First-principles data

- Ta4Mo3 (space group P6/mmm): rev-vdW-DF2 theoretical band gap 0.00 eV
- orthorhombic La₈N₂P₄BiSb (space group Amm2): DFT (PBEsol) energy of formation -1.39 eV/atom
- CdZn3Se2Te2 (space group Amm2), neutral Cd vacancy, 32-atom cell: r2SCAN meta-GGA mean outward shift of the defect site's first shell of neighbours -0.354 Å, largest shift of a host atom 0.667 Å
- rhombohedral CuAuBa₂ (space group R3m): DFT (PBEsol) elastic constant C13 8.51 GPa, elastic constant C33 21.72 GPa, elastic constant C44 4.53 GPa, Poisson's ratio (Hill average) 0.314, longitudinal speed of sound in a polycrystal 2.225 km/s, transverse speed of sound in a polycrystal 1.158 km/s